{"formula": "Pd transport along the coincidence interface of Cu(111) with Ru(0001)", "case": "13:12 surface cells in registry, relative rotation 16.1°, ruthenium strained by -2.7% and -2.7%", "xc": "PBEsol", "remark": "the same calculation in r2SCAN missed its lab check; an idealized interface", "E_m of the substitutional Pd–Cu vacancy pair along [-101] [eV]": 0.84, "E_m of the substitutional Pd–Cu vacancy pair along [1-21] [eV]": 0.84}
{"formula": "grain boundary diffusion of Pd along the Σ5 (210)[001] symmetric tilt grain boundary in fcc Cu", "xc": "RPBE", "remark": "the same calculation in r2SCAN missed its lab check", "E_m of the substitutional Pd–Cu vacancy pair along [001] [eV]": 0.62, "E_m of the substitutional Pd–Cu vacancy pair along [1-20] [eV]": 0.68, "E_m^[001] (Pd interstitial/interstitialcy) [eV]": 0.99, "E_m^[1-20] (Pd interstitial/interstitialcy) [eV]": 1.27}